Simulation summary

crystal & space group & system & method & remark & substitution energy [eV] \\
\hline
In2B5N7 & Cm & Ga_B defect (site 4 of 5), 1/15 substitution & TM & doubtful: it includes the strain energy of another functional's geometry & 1.27 \\
SnZnCu2S4 & I-4 & Fe_Zn defect, 1/4 substitution & r2SCAN & - & 0.83 \\